Calculated properties

Task: estimate the r²SCAN result for Hf2NbFe [P3m1].
Answer: energy of formation -0.1 eV/atom